hybrid DFT (HSE06) gives Au2KPSe4 (I222) (at p = 1.5 GPa) a distance from P to its farthest first-shell neighbor of 2.225 Å and a relative volume variation of -8.821 %.
DFT (r2SCAN) predicts that ordered AlP0.5As0.5 (Pmc21) (uniaxial strain ∥ [100]: +1%) has a distance from P to its farthest first-shell neighbor of 2.390 Å and a ⟨ε⊥⟩ of -0.243 %.
DFT (r2SCAN) predicts that gallium aluminum phosphide (GaAl2P3) (Imm2) (at p = 8 GPa) has a distance from P to its farthest first-shell neighbor of 2.309 Å and a relative volume variation of -7.302 %.
DFT (r2SCAN) predicts that AgCu2PS4 (Pmn21) (-0.8% (001) biaxial strain) has a distance from P to its farthest first-shell neighbor of 2.075 Å and an out-of-plane strain normal to (001) of 0.589 %.
DFT (r2SCAN) predicts that ordered In0.5Al0.5P0.5As0.5 (Pmm2) has a distance from P to its farthest first-shell neighbor of 2.553 Å.
r²SCAN+D3(BJ) predicts that P (P2/m) (uniaxial strain ∥ [010]: +0.5%) has a distance from P to its farthest first-shell neighbor of 2.248 Å and a ⟨ε⊥⟩ of -0.193 %.
HSE06+D3 predicts that PS (C2/c) (at 4 GPa) has a distance from P to its farthest first-shell neighbor of 2.311 Å and a relative volume variation of -21.61 %.
hybrid DFT (HSE06) predicts that ordered In0.8Al0.2P0.8Sb0.2 (Imm2) (uniaxial strain ∥ [010]: +0.75%) has a distance from P to its farthest first-shell neighbor of 2.575 Å and a ⟨ε⊥⟩ of -0.207 %.